Task: estimate the r²SCAN result for intermetallic Ca6Cu2AuBi3 (space group Immm).
Answer: mean nearest-neighbour (NN) distance of copper for a coordination number of 8 3.268 Å

Q: What does r²SCAN give for intermetallic Ti6Cu2RuZn3 (space group Cmmm)?
A: The mean nearest-neighbour (NN) distance of copper for a coordination number of 8 is 2.653 Å.